According to HSE, Br$_{2}$Cl$_{4}$Rb$_{2}$Sn (I4/mmm) (remark: doubtful) has a directionally averaged hole effective mass (harmonic mean) of 1.444 m_e. At the HISS+SOC level, RhV$_{2}$W (P4/mmm) shows a calculated energy gap of 0.0 eV. According to LDA, the (010) surface plane of Br$_{5}$Na$_{3}$Rb$_{2}$ (C2/m) (6.7 Å film) has an EA of 1.9 eV. According to GGA-PBEsol, the (11$\bar{2}$0) surface plane of As$_{2}$CrSc (R$\bar{3}$m) (3.8 Å film) has a magnetization M of 0.7 μB/atom.